Calculated properties

When CoCuSn₂ (P-3m1) (-2.4% biaxial strain in the (11-20) plane, other dimensions held) is calculated with GGA-PBE, the density of states within about 0.2 eV of the Fermi level is 0.581 states/eV per atom, the mean Fermi velocity is 5.871 10⁵ m/s, the energy relative to the unstrained cell is 14.73 meV/atom and the mean in-plane stress, positive in tension is -5.823 GPa.